DFT results

GaAlAs2 (space group P-4m2) with 6.25% of the As atoms replaced by S (1.4×10²¹ cm⁻³), chemically ordered alloy, periodic neutral impurities, r2SCAN lattice of the undoped host, spin-orbit coupling neglected / HSE06 on r2SCAN geometries (remark: not checked against measurements) / scattering potential of the dopant for conduction electrons (product of cell volume and r.m.s. matrix element, wave vector change 1.11 Å⁻¹, 0.00 eV from the band edge) 63 eV Å³